Simulation summary

NiCoCaGe₂ (I4̄m2, no. 119), neutral germanium vacancy (V(Ge)), 25 atoms per supercell by PBEsol => electronic DOS in a window of about ±0.4 eV centered on the Fermi energy 0.736 states/eV per atom, spin polarisation near the Fermi level -0.17 %, total magnetic moment per cell 1.91 μB, maximum site-projected spin moment 0.333 μB